{"compound": "Sc6IrP2", "space_group": "P-62m", "method": "r2SCAN", "formation energy [eV per atom]": -1.03}
{"compound": "PtCoB", "space_group": "Fdd2, No. 43", "method": "r2SCAN", "formation energy [eV per atom]": -0.14}
{"compound": "V2EuCaO8", "space_group": "I-4m2, No. 119", "method": "r2SCAN", "formation energy [eV per atom]": -2.76}
{"compound": "ZnY2Ge2", "space_group": "C2/m, No. 12", "method": "r2SCAN", "formation energy [eV per atom]": -0.79}
{"compound": "NiTi", "space_group": "I4/mmm, No. 139", "expt.": "NiTi (B2, Pm-3m): formation enthalpy -67 kJ/mol", "method": "r2SCAN", "formation energy [eV per atom]": -0.35}
{"compound": "ordered BaPd3Ga0.5Al0.5", "space_group": "R-3m, No. 166", "method": "r2SCAN", "formation energy [eV per atom]": -0.66}
{"compound": "C4H12Cl9NW3", "space_group": "P-3m1, No. 164", "method": "r2SCAN+rVV10", "formation energy [eV per atom]": -0.57}
{"compound": "Au4Ba3", "space_group": "R-3, No. 148", "method": "r2SCAN", "formation energy [eV per atom]": -0.78}
{"compound": "AuFe4Ta", "space_group": "F-43m, No. 216", "method": "r2SCAN", "formation energy [eV per atom]": -0.02}
{"compound": "PdNa2IBr6", "space_group": "P1, No. 1", "method": "r2SCAN+rVV10", "formation energy [eV per atom]": -0.80}
{"compound": "Ga4AuY", "space_group": "Cmcm, No. 63", "method": "r2SCAN", "formation energy [eV per atom]": -0.43}
{"compound": "NiLiSi4O10", "space_group": "P2/c, No. 13", "method": "r2SCAN+U", "formation energy [eV per atom]": -2.66}